At the r2SCAN+rVV10 shifted to the HSE06 gap level, CH3NdO7S (P41) (remark: 4f levels left out) shows a direct-transition absorption onset at α = 1 × 10⁴ cm⁻¹ of 6.67 eV, a calculated absorption onset relative to the band gap of 0.23 eV, a direct-transition absorption onset at α = 10 × 10⁴ cm⁻¹ of 7.47 eV, a direct absorption coefficient at 589 nm of 0.00 per μm and an ideal solar cell efficiency for a 0.5 μm thick absorber with direct absorption only of 0.0 %.
At the r2SCAN shifted to the HSE06 gap level, trigonal LiSrScF$_6$ (P$\bar{3}$1c, No. 163) shows a direct-transition absorption onset at α = 1 × 10⁴ cm⁻¹ of 9.82 eV, a calculated absorption onset relative to the band gap of 0.04 eV, a direct-transition absorption onset at α = 10 × 10⁴ cm⁻¹ of 9.88 eV, a direct absorption coefficient at 589 nm of 0.00 per μm and an ideal solar cell efficiency for a 0.5 μm thick absorber with direct absorption only of 0.0 %.
At the r2SCAN shifted to the HSE06 gap level, orthorhombic MgSiN$_2$ (Pna2$_1$, No. 33) shows a direct-transition absorption onset at α = 1 × 10⁴ cm⁻¹ of 6.14 eV, a calculated absorption onset relative to the band gap of 0.61 eV, a direct-transition absorption onset at α = 10 × 10⁴ cm⁻¹ of 6.71 eV, a direct absorption coefficient at 589 nm of 0.00 per μm and an ideal solar cell efficiency for a 0.5 μm thick absorber with direct absorption only of 0.0 %.
At the r2SCAN+rVV10 shifted to the HSE06 gap level, tetragonal Ga$_2$TeS$_4$ (I4/m, No. 87) shows a direct-transition absorption onset at α = 1 × 10⁴ cm⁻¹ of 3.03 eV, a calculated absorption onset relative to the band gap of 0.45 eV, a direct-transition absorption onset at α = 10 × 10⁴ cm⁻¹ of 3.20 eV, a direct absorption coefficient at 589 nm of 0.00 per μm and an ideal solar cell efficiency for a 0.5 μm thick absorber with direct absorption only of 3.5 %.
According to r2SCAN shifted to the HSE06 gap, Na3Sc3HfO8 (R-3m) has a direct-transition absorption onset at α = 1 × 10⁴ cm⁻¹ of 6.33 eV, a calculated absorption onset relative to the band gap of 0.56 eV, a direct-transition absorption onset at α = 10 × 10⁴ cm⁻¹ of 6.54 eV, a direct absorption coefficient at 589 nm of 0.00 per μm and an ideal solar cell efficiency for a 0.5 μm thick absorber with direct absorption only of 0.0 %.
At the r2SCAN shifted to the HSE06 gap level, orthorhombic InNpO$_4$ (Cmmm, No. 65) shows a direct-transition absorption onset at α = 1 × 10⁴ cm⁻¹ of 3.17 eV, a calculated absorption onset relative to the band gap of 0.05 eV, a direct-transition absorption onset at α = 10 × 10⁴ cm⁻¹ of 3.18 eV, a direct absorption coefficient at 589 nm of 0.00 per μm and an ideal solar cell efficiency for a 0.5 μm thick absorber with direct absorption only of 2.9 %.
At the r2SCAN+rVV10 shifted to the HSE06 gap level, triclinic C$_{12}$H$_{11}$NO$_2$S (P$\bar{1}$, No. 2) shows a direct-transition absorption onset at α = 1 × 10⁴ cm⁻¹ of 3.26 eV, a calculated absorption onset relative to the band gap of 0.10 eV, a direct-transition absorption onset at α = 10 × 10⁴ cm⁻¹ of 3.39 eV, a direct absorption coefficient at 589 nm of 0.00 per μm and an ideal solar cell efficiency for a 0.5 μm thick absorber with direct absorption only of 2.2 %.
According to r2SCAN shifted to the HSE06 gap + SOC, rhombohedral NaLiPb$_2$Cl$_6$ (R3, No. 146) has a direct-transition absorption onset at α = 1 × 10⁴ cm⁻¹ of 4.18 eV, a calculated absorption onset relative to the band gap of 0.14 eV, a direct-transition absorption onset at α = 10 × 10⁴ cm⁻¹ of 4.27 eV, a direct absorption coefficient at 589 nm of 0.00 per μm and an ideal solar cell efficiency for a 0.5 μm thick absorber with direct absorption only of 0.0 %.